Computed values

Task: estimate the PBEsol+D3(BJ) result for C32H26P2O4 (space group P-1).
Answer: electron effective mass 1.57 mₑ

Q: What does r2SCAN+D3(BJ) give for C26H12F6P2S4 (space group P-1) (remark: doubtful)?
A: The electron effective mass is 3.71 mₑ.

Task: estimate the r2SCAN+rVV10 result for C4H6Cl10Si4 (space group P-1).
Answer: electron effective mass 0.81 mₑ

Task: estimate the vdW-DF2 result for ZnCsP (space group P-6m2).
Answer: electron effective mass 0.08 mₑ

Q: What does DFT (LDA) give for cubic BTO (under biaxial strain of -2.4% in the (001) plane, other dimensions fixed)?
A: The electron effective mass is 0.54 mₑ.
In the lab, BaTiO3 (P4mm) shows an electron mass of 6.5 m_e (n-type).

Q: What does mBEEF give for AlAuSe2 (space group I-42d)?
A: The electron effective mass is 0.10 mₑ.

Task: estimate the HSE06+D3(BJ) result for C2H4N4 (space group P21/c) (external pressure of 1 GPa).
Answer: electron effective mass 1.11 mₑ

Q: What does rVV10 give for C9H7N3OSe (space group P-1) (remark: doubtful)?
A: The electron effective mass is 5.08 mₑ.